Simulation summary

When V3Cr2C2N3 (space group No. 160) is calculated with SevenNet-l3i5 (machine-learned potential), the enthalpy of formation is -0.59 eV atom⁻¹.

When C6H10INO2 (space group P-1) (at 4 GPa) is calculated with HSE06+D3(BJ), the theoretical smallest direct gap is 5.018 eV and the m_h* (harmonic average over directions) is 2.302 mₑ.

When Ba2HfS4 (space group No. 55) is calculated with r²SCAN, the mean atomic volume is 27.6 Å3/atom.

When Au5AgP (space group P4/mmm) is calculated with r²SCAN, the crystal density is 14.93 g cm⁻³, the average nearest-neighbor distance is 2.682 Å, the unit cell dimension a is 4.232 Å, the cell length c is 6.977 Å and the average distance from the Au site to its first coordination shell is 2.798 Å.

When Fe2PtNi4 (space group Imm2) is calculated with PET-OMat-S (machine-learned potential), the bulk elastic modulus is 114 GPa.

We ran GGA-PBEsol on CsICl6 (space group No. 148) (under biaxial strain of -1.5% in the (0001) plane) and found that its median optical transition energy E_med is 4.359 eV, its energy relative to the unstrained structure is 2.031 meV atom⁻¹ and its half-trace of the in-plane stress tensor (compression negative) is -0.342 GPa.

We ran PET-OMAD-S (machine-learned potential) on LaLiGa (space group P63/mmc) and found that its bulk elastic modulus is 42 GPa.

When Sr3Ta2ZrO9 (space group P-3m1) is calculated with GGA-PBEsol, the enthalpy of formation is -3.08 eV atom⁻¹.